Simulation summary

SrPtGaSn2 in Fmm2 | PET-OMat-S (machine-learned potential) | maximum phonon frequency at Γ (simulation cell) 201.4 cm^-1
Ga3AlSbAs3 in Amm2 | DFT-r2SCAN | maximum phonon frequency at Γ (simulation cell) 366.4 cm^-1 | enthalpy of mixing ΔH_mix from the Amm2 end members Ga3AlSb4 and Ga3AlAs4 43.82 meV per atom
Na2YBiTeSe3 in Pm | DFT-HSE06 | maximum phonon frequency at Γ (simulation cell) 194.7 cm^-1 | enthalpy of mixing ΔH_mix from the P2/m end members Na2YBiSe4 and Na2YBiTe4 5.636 meV per atom
InGa2AlAs4 in Amm2 | PET-MAD-S 1.6 (machine-learned potential) | maximum phonon frequency at Γ (simulation cell) 347.7 cm^-1
L12 Pd3Sn in Pm-3m | SevenNet-0 (machine-learned potential) | maximum phonon frequency at Γ (simulation cell) 177.5 cm^-1
LiZnInSe3 in P1 | DFT-HSE06 | maximum phonon frequency at Γ (simulation cell) 376.5 cm^-1
SnSiC2 in Cm | PET-OMat-S (machine-learned potential) | maximum phonon frequency at Γ (simulation cell) 970.0 cm^-1 | enthalpy of mixing ΔH_mix from the Imm2 end members SiC and SnC 93.73 meV per atom
Sr2TeBrCl in P3m1 | optB88-vdW | maximum phonon frequency at Γ (simulation cell) 176.2 cm^-1
Sc2CuAgSe4 in Cm | DFT-HSE06 | maximum phonon frequency at Γ (simulation cell) 282.3 cm^-1 | enthalpy of mixing ΔH_mix from the C2/m end members ScCuSe2 and ScAgSe2 22.25 meV per atom
Li2MnSnSe4 in I-4, +3% biaxial strain parallel to (001) | DFT-PBEsol | maximum phonon frequency at Γ (simulation cell) 342.0 cm^-1 | largest on-site spin moment 4.147 μ_B | energy difference ΔE with respect to the unstrained lattice 3.468 meV per atom | ⟨σ_∥⟩ (tension positive) 0.720 GPa
CdI2 in R-3m | DFT (LDA) | maximum phonon frequency at Γ (simulation cell) 142.5 cm^-1
Cs2TiCl6 in Fm-3m | DFT-r2SCAN | maximum phonon frequency at Γ (simulation cell) 323.8 cm^-1
spinel Zn2SiO4 | DFT-r2SCAN | maximum phonon frequency at Γ (simulation cell) 829.4 cm^-1
BGe2P in I-42d | DFT (LDA) | maximum phonon frequency at Γ (simulation cell) 677.2 cm^-1
Rb3CO3F in P63/m | DFT-HSE06 | maximum phonon frequency at Γ (simulation cell) 1447 cm^-1
Ca2NiRh in Immm | PET-OMat-S (machine-learned potential) | maximum phonon frequency at Γ (simulation cell) 231.6 cm^-1